{"compound": "MnFeSi", "space_group": "P3m1", "method": "r²SCAN", "average QTAIM atomic volume of Mn [Å3]": 9.9, "average QTAIM atomic volume of Fe [Å3]": 11.0, "average QTAIM atomic volume of Si [Å3]": 11.1}